Simulation summary

With HSE06 + Boltzmann transport with a constant mean free path, we obtain for half-Heusler ZrNiBi (r2SCAN structure) (remark: not checked against measurements) an orbital magnetoresistance with the field perpendicular to the current (three-axis average, field × mean free path = 100 T nm) of 0.39 %, an orbital magnetoresistance with the field perpendicular to the current (three-axis average, field × mean free path = 1000 T nm) of 9.8 %, a three-axis-averaged longitudinal orbital magnetoresistance at Bλ = 100 T·nm of 0.32 % and a three-axis-averaged longitudinal orbital magnetoresistance at Bλ = 1000 T·nm of 6.1 %.